Relaxed structures from a DFT study of ZrCl4 adsorbed on β-Si3N4(0001) with 6.0 Cl and 6.0 NH per nm²

They can include metastable forms and reference structures, such as a clean host or a free molecule. Learned potentials proposed many of the starting structures, and made any amorphous part.

A slab (Cl13H27N60Si45Zr), relaxed in r2SCAN+rVV10 with the first 60 atoms held:
146
Lattice="13.1581 0 0 -6.5791 11.3953 0 0 0 30" pbc="T T F"
H 10.907 0.976 5
H 6.859 1.361 5
H 1.971 1.461 5
H 4.328 4.775 5
H 0.28 5.159 5
H 8.55 5.26 5
H -2.251 8.573 5
H 6.859 8.957 5
H 1.971 9.058 5
H 4.546 1.866 5.36
H -0.657 2.727 5.36
H 9.268 3.005 5.359
H -2.033 5.664 5.36
H 5.922 6.525 5.36
H 2.689 6.803 5.359
H 4.546 9.463 5.36
H -0.657 10.323 5.36
H -3.89 10.602 5.359
N 8.772 0 6.197
Si 10.487 0.212 6.197
Si 7.731 1.379 6.197
Si 1.52 2.207 6.197
N -0.203 2.392 6.197
N 4.609 2.426 6.197
N 8.752 2.779 6.197
N 2.193 3.798 6.197
Si 3.908 4.011 6.197
Si 1.152 5.177 6.197
Si 8.099 6.006 6.197
N -1.97 6.225 6.197
N 6.376 6.191 6.197
N 2.173 6.577 6.197
N -4.386 7.597 6.197
Si -2.672 7.809 6.197
Si 7.731 8.975 6.197
Si 1.52 9.804 6.197
N -0.203 9.989 6.197
N 4.609 10.023 6.197
N -4.406 10.375 6.197
N 4.386 0 7.649
N 10.985 1.02 7.649
N 1.97 1.372 7.649
N 6.782 1.406 7.649
Si 5.059 1.591 7.649
Si -1.152 2.42 7.649
Si 9.251 3.586 7.649
N -2.193 3.799 7.649
N 4.406 4.818 7.649
N 0.203 5.205 7.649
N 8.549 5.171 7.649
Si -1.52 5.389 7.649
Si 5.427 6.218 7.649
Si 2.672 7.384 7.649
N 4.386 7.597 7.649
N -2.173 8.617 7.649
N 1.97 8.969 7.649
N 6.782 9.003 7.649
Si 5.059 9.188 7.649
Si -1.152 10.017 7.649
Si -3.908 11.183 7.649
N 8.772 0 9.105
Si 10.489 0.205 9.099
Si 7.736 1.383 9.097
Si 1.512 2.209 9.099
N -0.215 2.389 9.098
N 4.617 2.419 9.098
N 8.755 2.789 9.098
N 2.193 3.798 9.105
Si 3.909 4.004 9.098
Si 1.156 5.182 9.098
Si 8.092 6.008 9.098
N -1.962 6.217 9.098
N 6.365 6.187 9.098
N 2.176 6.588 9.098
N -4.386 7.597 9.104
Si -2.67 7.803 9.098
Si 7.735 8.981 9.099
Si 1.513 9.806 9.098
N -0.214 9.986 9.098
N 4.618 10.015 9.098
N -4.404 10.387 9.098
N 6.785 1.388 10.548
N 4.389 4.825 10.549
N 8.563 5.182 10.549
N 4.386 0 10.649
N 10.968 1.026 10.551
N 1.983 1.384 10.551
Si 5.069 1.588 10.558
Si -1.16 2.413 10.559
Si 9.248 3.596 10.558
N -2.193 3.798 10.649
N 0.206 5.187 10.55
Si -1.51 5.386 10.557
Si 5.42 6.211 10.558
Si 2.67 7.394 10.557
N 4.386 7.597 10.649
N -2.19 8.623 10.55
N 1.984 8.98 10.55
N 6.786 8.986 10.551
Si 5.069 9.185 10.558
Si -1.16 10.01 10.558
Si -3.91 11.193 10.558
N -0.142 2.389 11.924
N 4.579 2.482 11.922
N 8.718 2.724 11.922
N 6.439 6.188 11.922
N -2 6.28 11.922
N 2.14 6.523 11.922
N -0.141 9.986 11.922
N 4.581 10.078 11.924
N -4.439 10.323 11.924
Si 10.465 0.22 11.994
Si 7.735 1.353 11.989
Si 1.537 2.222 11.994
Si 3.884 4.02 11.99
Si 1.154 5.154 11.993
Si 8.118 6.022 11.989
Si -2.692 7.818 11.993
Si 7.734 8.953 11.994
Si 1.538 9.818 11.993
N 2.192 3.799 12.059
N -4.385 7.598 12.059
N 2.194 11.394 12.058
H 4.57 1.953 12.785
H -0.6 2.653 12.787
H 9.181 2.981 12.785
H -2 5.752 12.785
H 5.985 6.46 12.785
H 2.597 6.788 12.786
H 4.581 9.55 12.788
H -0.598 10.249 12.786
H -3.982 10.587 12.787
Cl 10.959 1.103 13.798
Cl 6.713 1.339 13.787
Cl 2.054 1.353 13.799
Cl 4.384 4.908 13.79
Cl 0.143 5.147 13.797
Cl 8.639 5.144 13.788
Cl -2.193 8.697 13.797
Cl 2.05 8.945 13.797
Cl 6.724 8.94 13.799
Cl 4.815 2.451 16.644
Cl 8.62 2.882 16.628
Cl 6.345 5.956 16.664
Zr 6.597 3.756 17.375
Cl 6.611 3.736 19.695

A slab (Cl13H27N60Si45Zr), relaxed in r2SCAN+rVV10 with the first 60 atoms held:
146
Lattice="13.1581 0 0 -6.5791 11.3953 0 0 0 30" pbc="T T F"
H 10.907 0.976 5
H 6.859 1.361 5
H 1.971 1.461 5
H 4.328 4.775 5
H 0.28 5.159 5
H 8.55 5.26 5
H -2.251 8.573 5
H 6.859 8.957 5
H 1.971 9.058 5
H 4.546 1.866 5.36
H -0.657 2.727 5.36
H 9.268 3.005 5.359
H -2.033 5.664 5.36
H 5.922 6.525 5.36
H 2.689 6.803 5.359
H 4.546 9.463 5.36
H -0.657 10.323 5.36
H -3.89 10.602 5.359
N 8.772 0 6.197
Si 10.487 0.212 6.197
Si 7.731 1.379 6.197
Si 1.52 2.207 6.197
N -0.203 2.392 6.197
N 4.609 2.426 6.197
N 8.752 2.779 6.197
N 2.193 3.798 6.197
Si 3.908 4.011 6.197
Si 1.152 5.177 6.197
Si 8.099 6.006 6.197
N -1.97 6.225 6.197
N 6.376 6.191 6.197
N 2.173 6.577 6.197
N -4.386 7.597 6.197
Si -2.672 7.809 6.197
Si 7.731 8.975 6.197
Si 1.52 9.804 6.197
N -0.203 9.989 6.197
N 4.609 10.023 6.197
N -4.406 10.375 6.197
N 4.386 0 7.649
N 10.985 1.02 7.649
N 1.97 1.372 7.649
N 6.782 1.406 7.649
Si 5.059 1.591 7.649
Si -1.152 2.42 7.649
Si 9.251 3.586 7.649
N -2.193 3.799 7.649
N 4.406 4.818 7.649
N 0.203 5.205 7.649
N 8.549 5.171 7.649
Si -1.52 5.389 7.649
Si 5.427 6.218 7.649
Si 2.672 7.384 7.649
N 4.386 7.597 7.649
N -2.173 8.617 7.649
N 1.97 8.969 7.649
N 6.782 9.003 7.649
Si 5.059 9.188 7.649
Si -1.152 10.017 7.649
Si -3.908 11.183 7.649
N 8.772 0 9.105
Si 10.488 0.205 9.099
Si 7.736 1.384 9.098
Si 1.513 2.209 9.098
N -0.214 2.389 9.098
N 4.617 2.418 9.098
N 8.755 2.789 9.097
N 2.193 3.798 9.105
Si 3.909 4.004 9.099
Si 1.157 5.182 9.098
Si 8.092 6.008 9.098
N -1.962 6.217 9.097
N 6.364 6.187 9.098
N 2.176 6.588 9.098
N -4.386 7.597 9.105
Si -2.67 7.803 9.098
Si 7.736 8.981 9.099
Si 1.513 9.806 9.099
N -0.214 9.986 9.098
N 4.618 10.016 9.098
N -4.404 10.387 9.098
N 4.386 0 10.649
N 10.968 1.026 10.551
N 1.983 1.384 10.55
N 6.786 1.389 10.55
Si 5.069 1.588 10.559
Si -1.16 2.413 10.557
Si 9.249 3.597 10.557
N -2.193 3.798 10.646
N 4.388 4.825 10.551
N 0.206 5.188 10.551
N 8.562 5.182 10.551
Si -1.51 5.385 10.557
Si 5.419 6.211 10.558
Si 2.67 7.395 10.558
N 4.386 7.597 10.648
N -2.19 8.623 10.55
N 1.984 8.981 10.551
N 6.786 8.985 10.551
Si 5.069 9.184 10.558
Si -1.16 10.01 10.559
Si -3.91 11.193 10.559
N -0.142 2.393 11.922
N 4.578 2.481 11.923
N 8.722 2.725 11.921
N 6.437 6.189 11.923
N -2.002 6.277 11.921
N 2.141 6.525 11.923
N -0.141 9.989 11.924
N 4.58 10.077 11.923
N -4.438 10.321 11.924
Si 10.466 0.22 11.993
Si 7.736 1.356 11.991
Si 1.537 2.224 11.991
Si 3.885 4.02 11.994
Si 1.155 5.155 11.993
Si 8.116 6.02 11.993
Si -2.694 7.815 11.991
Si 7.734 8.952 11.994
Si 1.538 9.819 11.994
N 8.773 0 12.06
N 2.192 3.8 12.059
N 8.771 7.596 12.06
H 4.583 1.957 12.789
H -0.599 2.655 12.786
H 9.178 2.99 12.786
H -2 5.75 12.785
H 5.98 6.452 12.787
H 2.597 6.789 12.787
H 4.58 9.55 12.787
H -0.597 10.246 12.79
H -3.987 10.588 12.79
Cl 10.967 1.099 13.798
Cl 2.043 1.349 13.795
Cl 6.725 1.358 13.795
Cl 4.386 4.897 13.799
Cl 8.626 5.147 13.798
Cl 0.144 5.15 13.797
Cl -2.187 8.689 13.794
Cl 2.049 8.946 13.798
Cl 6.723 8.945 13.798
Cl -4.131 10.387 16.535
Cl 4.506 2.173 16.615
Cl -0.345 10.197 16.552
Zr -2.187 11.366 17.35
Cl -2.202 11.309 19.672

A slab (Cl13H27N60Si45Zr), relaxed in r2SCAN+rVV10 with the first 60 atoms held:
146
Lattice="13.1581 0 0 -6.5791 11.3953 0 0 0 30" pbc="T T F"
H 10.907 0.976 5
H 6.859 1.361 5
H 1.971 1.461 5
H 4.328 4.775 5
H 0.28 5.159 5
H 8.55 5.26 5
H -2.251 8.573 5
H 6.859 8.957 5
H 1.971 9.058 5
H 4.546 1.866 5.36
H -0.657 2.727 5.36
H 9.268 3.005 5.359
H -2.033 5.664 5.36
H 5.922 6.525 5.36
H 2.689 6.803 5.359
H 4.546 9.463 5.36
H -0.657 10.323 5.36
H -3.89 10.602 5.359
N 8.772 0 6.197
Si 10.487 0.212 6.197
Si 7.731 1.379 6.197
Si 1.52 2.207 6.197
N -0.203 2.392 6.197
N 4.609 2.426 6.197
N 8.752 2.779 6.197
N 2.193 3.798 6.197
Si 3.908 4.011 6.197
Si 1.152 5.177 6.197
Si 8.099 6.006 6.197
N -1.97 6.225 6.197
N 6.376 6.191 6.197
N 2.173 6.577 6.197
N -4.386 7.597 6.197
Si -2.672 7.809 6.197
Si 7.731 8.975 6.197
Si 1.52 9.804 6.197
N -0.203 9.989 6.197
N 4.609 10.023 6.197
N -4.406 10.375 6.197
N 4.386 0 7.649
N 10.985 1.02 7.649
N 1.97 1.372 7.649
N 6.782 1.406 7.649
Si 5.059 1.591 7.649
Si -1.152 2.42 7.649
Si 9.251 3.586 7.649
N -2.193 3.799 7.649
N 4.406 4.818 7.649
N 0.203 5.205 7.649
N 8.549 5.171 7.649
Si -1.52 5.389 7.649
Si 5.427 6.218 7.649
Si 2.672 7.384 7.649
N 4.386 7.597 7.649
N -2.173 8.617 7.649
N 1.97 8.969 7.649
N 6.782 9.003 7.649
Si 5.059 9.188 7.649
Si -1.152 10.017 7.649
Si -3.908 11.183 7.649
N 8.772 0 9.105
Si 10.488 0.206 9.099
Si 7.736 1.384 9.099
Si 1.512 2.21 9.096
N -0.215 2.389 9.098
N 4.617 2.419 9.098
N 8.755 2.789 9.098
N 2.192 3.799 9.105
Si 3.909 4.004 9.098
Si 1.156 5.183 9.099
Si 8.092 6.007 9.099
N -1.961 6.217 9.098
N 6.365 6.187 9.097
N 2.175 6.588 9.098
N -4.386 7.597 9.105
Si -2.669 7.802 9.099
Si 7.736 8.98 9.098
Si 1.513 9.806 9.098
N -0.214 9.986 9.098
N 4.617 10.016 9.097
N -4.404 10.387 9.097
N 1.984 1.383 10.547
N 4.388 4.826 10.549
N 6.785 8.986 10.55
N 4.386 0 10.648
N 10.968 1.025 10.551
N 6.786 1.389 10.552
Si 5.069 1.588 10.558
Si -1.161 2.412 10.559
Si 9.249 3.596 10.558
N -2.192 3.798 10.649
N 0.207 5.187 10.552
N 8.563 5.181 10.551
Si -1.51 5.386 10.559
Si 5.419 6.212 10.557
Si 2.67 7.396 10.557
N 4.386 7.597 10.646
N -2.189 8.622 10.551
N 1.983 8.981 10.551
Si 5.069 9.185 10.557
Si -1.159 10.009 10.558
Si -3.909 11.191 10.556
N -0.14 2.391 11.924
N 4.579 2.483 11.922
N 8.721 2.724 11.923
N 6.438 6.19 11.921
N -1.999 6.279 11.924
N 2.143 6.525 11.922
N -0.141 9.988 11.923
N 4.577 10.076 11.921
N -4.435 10.316 11.919
Si 10.464 0.22 11.995
Si 7.734 1.356 11.995
Si 1.538 2.229 11.98
Si 3.888 4.022 11.993
Si 1.155 5.158 11.995
Si 8.117 6.019 11.994
Si -2.693 7.817 11.994
Si 7.734 8.95 11.992
Si 1.538 9.819 11.994
N 8.771 0 12.061
N 2.194 3.801 12.063
N -4.386 7.595 12.06
H 4.597 1.963 12.79
H -0.593 2.659 12.789
H 9.178 2.988 12.787
H -2.003 5.75 12.787
H 5.982 6.456 12.784
H 2.599 6.79 12.786
H 4.58 9.55 12.786
H -0.598 10.25 12.787
H -3.954 10.555 12.777
Cl 10.972 1.096 13.796
Cl 2.073 1.319 13.769
Cl 6.72 1.352 13.798
Cl 4.387 4.906 13.793
Cl 8.627 5.145 13.797
Cl 0.147 5.15 13.798
Cl -2.199 8.701 13.797
Cl 2.048 8.945 13.797
Cl 6.721 8.945 13.794
Cl -0.123 2.545 16.515
Cl -4.594 10.69 16.633
Cl 3.744 2.697 16.714
Zr 1.821 1.522 17.295
Cl 1.702 1.528 19.61

A slab (Cl13H27N60Si45Zr), relaxed in r2SCAN+rVV10 with the first 60 atoms held:
146
Lattice="13.1581 0 0 -6.5791 11.3953 0 0 0 30" pbc="T T F"
H 10.907 0.976 5
H 6.859 1.361 5
H 1.971 1.461 5
H 4.328 4.775 5
H 0.28 5.159 5
H 8.55 5.26 5
H -2.251 8.573 5
H 6.859 8.957 5
H 1.971 9.058 5
H 4.546 1.866 5.36
H -0.657 2.727 5.36
H 9.268 3.005 5.359
H -2.033 5.664 5.36
H 5.922 6.525 5.36
H 2.689 6.803 5.359
H 4.546 9.463 5.36
H -0.657 10.323 5.36
H -3.89 10.602 5.359
N 8.772 0 6.197
Si 10.487 0.212 6.197
Si 7.731 1.379 6.197
Si 1.52 2.207 6.197
N -0.203 2.392 6.197
N 4.609 2.426 6.197
N 8.752 2.779 6.197
N 2.193 3.798 6.197
Si 3.908 4.011 6.197
Si 1.152 5.177 6.197
Si 8.099 6.006 6.197
N -1.97 6.225 6.197
N 6.376 6.191 6.197
N 2.173 6.577 6.197
N -4.386 7.597 6.197
Si -2.672 7.809 6.197
Si 7.731 8.975 6.197
Si 1.52 9.804 6.197
N -0.203 9.989 6.197
N 4.609 10.023 6.197
N -4.406 10.375 6.197
N 4.386 0 7.649
N 10.985 1.02 7.649
N 1.97 1.372 7.649
N 6.782 1.406 7.649
Si 5.059 1.591 7.649
Si -1.152 2.42 7.649
Si 9.251 3.586 7.649
N -2.193 3.799 7.649
N 4.406 4.818 7.649
N 0.203 5.205 7.649
N 8.549 5.171 7.649
Si -1.52 5.389 7.649
Si 5.427 6.218 7.649
Si 2.672 7.384 7.649
N 4.386 7.597 7.649
N -2.173 8.617 7.649
N 1.97 8.969 7.649
N 6.782 9.003 7.649
Si 5.059 9.188 7.649
Si -1.152 10.017 7.649
Si -3.908 11.183 7.649
N 8.772 0 9.105
Si 10.488 0.206 9.099
Si 7.736 1.384 9.099
Si 1.512 2.21 9.095
N -0.215 2.389 9.098
N 4.617 2.418 9.098
N 8.755 2.789 9.098
N 2.192 3.799 9.105
Si 3.909 4.004 9.098
Si 1.156 5.183 9.099
Si 8.092 6.008 9.099
N -1.961 6.217 9.098
N 6.365 6.187 9.097
N 2.175 6.588 9.098
N -4.386 7.597 9.105
Si -2.669 7.802 9.099
Si 7.736 8.98 9.098
Si 1.513 9.806 9.098
N -0.214 9.986 9.098
N 4.617 10.016 9.097
N -4.404 10.387 9.097
N 1.984 1.383 10.546
N 4.388 4.826 10.549
N 6.785 8.986 10.549
N 4.386 0 10.649
N 10.969 1.026 10.551
N 6.786 1.39 10.552
Si 5.07 1.588 10.559
Si -1.161 2.413 10.558
Si 9.249 3.596 10.558
N -2.192 3.798 10.649
N 0.207 5.187 10.551
N 8.563 5.181 10.55
Si -1.51 5.386 10.559
Si 5.42 6.212 10.557
Si 2.67 7.396 10.557
N 4.386 7.597 10.647
N -2.189 8.622 10.551
N 1.983 8.981 10.55
Si 5.069 9.185 10.557
Si -1.159 10.01 10.558
Si -3.909 11.19 10.557
N -0.14 2.39 11.924
N 4.579 2.484 11.923
N 8.722 2.725 11.923
N 6.438 6.189 11.921
N -1.999 6.279 11.924
N 2.142 6.525 11.922
N -0.141 9.988 11.923
N 4.577 10.077 11.921
N -4.435 10.315 11.918
Si 10.465 0.221 11.995
Si 7.734 1.356 11.995
Si 1.538 2.229 11.979
Si 3.888 4.024 11.993
Si 1.155 5.158 11.995
Si 8.117 6.018 11.993
Si -2.693 7.817 11.993
Si 7.733 8.948 11.991
Si 1.538 9.819 11.994
N 8.772 0.001 12.061
N 2.194 3.801 12.063
N 8.772 7.594 12.059
H 4.596 1.964 12.791
H -0.593 2.657 12.789
H 9.177 2.99 12.787
H -2.002 5.751 12.787
H 5.982 6.455 12.784
H 2.598 6.791 12.786
H 4.581 9.55 12.785
H -0.598 10.249 12.787
H -3.953 10.551 12.776
Cl 10.973 1.097 13.797
Cl 2.076 1.312 13.763
Cl 6.721 1.352 13.798
Cl 4.385 4.91 13.791
Cl 0.146 5.149 13.798
Cl 8.627 5.146 13.797
Cl -2.2 8.702 13.796
Cl 2.05 8.946 13.797
Cl 6.719 8.941 13.791
Cl 3.959 2.546 16.614
Cl 0.065 2.585 16.557
Cl -4.552 10.633 16.581
Zr 1.993 1.47 17.247
Cl 1.959 1.471 19.566

A slab (Cl13H27N60Si45Zr), relaxed in r2SCAN+rVV10 with the first 60 atoms held:
146
Lattice="13.1581 0 0 -6.5791 11.3953 0 0 0 30" pbc="T T F"
H 10.907 0.976 5
H 6.859 1.361 5
H 1.971 1.461 5
H 4.328 4.775 5
H 0.28 5.159 5
H 8.55 5.26 5
H -2.251 8.573 5
H 6.859 8.957 5
H 1.971 9.058 5
H 4.546 1.866 5.36
H -0.657 2.727 5.36
H 9.268 3.005 5.359
H -2.033 5.664 5.36
H 5.922 6.525 5.36
H 2.689 6.803 5.359
H 4.546 9.463 5.36
H -0.657 10.323 5.36
H -3.89 10.602 5.359
N 8.772 0 6.197
Si 10.487 0.212 6.197
Si 7.731 1.379 6.197
Si 1.52 2.207 6.197
N -0.203 2.392 6.197
N 4.609 2.426 6.197
N 8.752 2.779 6.197
N 2.193 3.798 6.197
Si 3.908 4.011 6.197
Si 1.152 5.177 6.197
Si 8.099 6.006 6.197
N -1.97 6.225 6.197
N 6.376 6.191 6.197
N 2.173 6.577 6.197
N -4.386 7.597 6.197
Si -2.672 7.809 6.197
Si 7.731 8.975 6.197
Si 1.52 9.804 6.197
N -0.203 9.989 6.197
N 4.609 10.023 6.197
N -4.406 10.375 6.197
N 4.386 0 7.649
N 10.985 1.02 7.649
N 1.97 1.372 7.649
N 6.782 1.406 7.649
Si 5.059 1.591 7.649
Si -1.152 2.42 7.649
Si 9.251 3.586 7.649
N -2.193 3.799 7.649
N 4.406 4.818 7.649
N 0.203 5.205 7.649
N 8.549 5.171 7.649
Si -1.52 5.389 7.649
Si 5.427 6.218 7.649
Si 2.672 7.384 7.649
N 4.386 7.597 7.649
N -2.173 8.617 7.649
N 1.97 8.969 7.649
N 6.782 9.003 7.649
Si 5.059 9.188 7.649
Si -1.152 10.017 7.649
Si -3.908 11.183 7.649
N 8.772 0 9.105
Si 10.488 0.205 9.099
Si 7.736 1.384 9.098
Si 1.512 2.209 9.099
N -0.214 2.388 9.098
N 4.618 2.418 9.098
N 8.755 2.789 9.097
N 2.193 3.798 9.105
Si 3.909 4.003 9.096
Si 1.156 5.182 9.098
Si 8.092 6.008 9.098
N -1.962 6.217 9.097
N 6.365 6.187 9.097
N 2.176 6.588 9.098
N -4.386 7.597 9.105
Si -2.669 7.803 9.099
Si 7.736 8.981 9.099
Si 1.513 9.806 9.099
N -0.214 9.986 9.098
N 4.617 10.015 9.098
N -4.404 10.387 9.098
N 4.389 4.825 10.547
N 0.206 5.186 10.549
N 8.562 5.181 10.549
N 4.386 0.001 10.649
N 10.968 1.026 10.551
N 1.983 1.384 10.552
N 6.786 1.39 10.551
Si 5.07 1.587 10.559
Si -1.161 2.413 10.557
Si 9.249 3.596 10.557
N -2.194 3.799 10.647
Si -1.511 5.386 10.557
Si 5.42 6.213 10.557
Si 2.669 7.395 10.558
N 4.386 7.597 10.649
N -2.19 8.623 10.55
N 1.983 8.98 10.551
N 6.786 8.987 10.551
Si 5.069 9.185 10.558
Si -1.159 10.011 10.558
Si -3.91 11.193 10.559
N -0.143 2.392 11.922
N 4.579 2.482 11.925
N 8.722 2.724 11.921
N 6.441 6.195 11.919
N -2.001 6.279 11.921
N 2.139 6.522 11.922
N -0.141 9.989 11.923
N 4.579 10.078 11.923
N -4.439 10.323 11.924
Si 10.465 0.221 11.994
Si 7.735 1.356 11.994
Si 1.534 2.22 11.995
Si 3.88 4.016 11.98
Si 1.151 5.154 11.993
Si 8.12 6.021 11.992
Si -2.692 7.819 11.993
Si 7.735 8.953 11.994
Si 1.538 9.819 11.994
N 8.772 -0.001 12.061
N 2.191 3.798 12.063
N -4.384 7.598 12.059
H 4.573 1.955 12.789
H -0.601 2.655 12.786
H 9.177 2.99 12.785
H -2.003 5.751 12.784
H 5.995 6.493 12.777
H 2.582 6.797 12.79
H 4.58 9.55 12.787
H -0.598 10.253 12.787
H -3.979 10.584 12.787
Cl 10.966 1.1 13.797
Cl 2.046 1.351 13.798
Cl 6.723 1.356 13.796
Cl 4.4 4.935 13.769
Cl 0.137 5.145 13.793
Cl 8.63 5.146 13.793
Cl -2.191 8.697 13.796
Cl 2.048 8.943 13.797
Cl 6.722 8.939 13.797
Cl 4.446 2.401 16.5
Cl 6.204 5.853 16.637
Cl 2.377 5.671 16.725
Zr 4.359 4.592 17.292
Cl 4.42 4.466 19.607
